RPBE gives Ba2ZrSnO6 (P4/mmm) (remark: doubtful) a hole effective mass (harmonic mean over directions) of 1.294 mₑ.
MS2 predicts that Al1 Ga4 In1 N6 (P3m1, #156) (-3% [0001] uniaxial strain) has a hole effective mass (harmonic mean over directions) of 0.648 mₑ.